Calculated properties

Crystal, Space group, System, Functional, Result, experiment
MgO, Fm-3m, "(001) surface, 6.2 Å film", DFT (LDA), surface energy γ 1.2 J/m2, "surface energy 1.2 J/m² ((001) face, extrapolated to 0 K)"
Si3H, -, two-dimensional crystal, DFT-PBEsol, a-axis length 3.836 Å; geometric thickness (center to center of the outermost atoms) 10.07 Å, -